Simulation summary

Q: What does PBE give for the (1 0 0) surface of polar orthorhombic zirconia (5.3 Å thick film) (remark: doubtful: it includes the strain energy of another functional's geometry)?
A: The surface energy γ is 1.08 J/m^2.
Measurements on ZrO2 (amorphous) find a mean surface energy of 0.5 J/m² (surface in air, drop solution calorimetry).

Task: estimate the HSE06@PBE result for the (1 1 0) surface of lithium fluoride (21.3 Å thick film).
Answer: CBM depth below vacuum 0.93 eV
Measurements on LiF (Fm-3m) find an electron affinity of 1 eV (nanostructure, 15 nm nanocrystalline film on Si(001), not epitaxial, (e).

Q: What does PET-MAD-S 1.6 (machine-learned potential) give for the (11-20) surface of trigonal HgCdBeSe3 (P3m1) (8.1 Å thick film)?
A: The surface energy γ is 0.17 J/m^2.

Task: estimate the PBE+D3(BJ) result for monoclinic SnPb2SiCl12 (C2) (remark: doubtful).
Answer: conduction-band effective mass 1.61 mₑ

Q: What does PBE+D3(BJ) give for ZrMoS4 (P-6m2)?
A: The DOS within ~0.4 eV of E_F is 0.194 states/eV per atom, the modulus of rigidity (Hill average) is 23.77 GPa, the E_VRH is 61.96 GPa, the elastic stiffness c11 is 159.9 GPa, the elastic stiffness c12 is 70.87 GPa and the elastic stiffness c13 is 9.90 GPa.

Q: What does MACE-MPA-0+D3(BJ) (machine-learned potential) give for monoclinic SiGe3C2O4 (C2)?
A: The formation energy from the elements is -1.01 eV atom⁻¹.

Task: estimate the HSE06@PBE result for SnGeSeTe (Pm).
Answer: calculated band gap E_g 0.87 eV

Q: What does PBE+D3(BJ) give for orthorhombic In2Al2PAs2Sb (Pmm2)?
A: The formation energy from the elements is -0.23 eV atom⁻¹.

Task: estimate the revTPSS result for monoclinic TiSc2SiO7 (Cm) (remark: doubtful: it includes the strain energy of another functional's geometry).
Answer: mixing energy relative to Sc2Si2O7 and Sc2Ti2O7 in the C2/m structure 9.816 meV per atom

Q: What does BLYP give for the (11-20) surface of rhombohedral VTaC2 (R-3m) (9.2 Å thick film)?
A: The DOS within ~0.2 eV of E_F is 0.464 states/eV per atom.

Task: estimate the PBE result for the (0 1 0) surface of orthorhombic Al2Mg (Cmmm) (18.9 Å thick film).
Answer: DOS within ~0.2 eV of E_F 0.409 states/eV per atom

Q: What does PBEsol give for monoclinic LaAu3SiAl (P2/m)?
A: The DOS within ~0.4 eV of E_F is 0.373 states/eV per atom.